Computed values

La2YGaN (P4/mmm, tetragonal) was studied in r2SCAN, where its density of electronic states at ε_F equals 0.42 per eV per atom.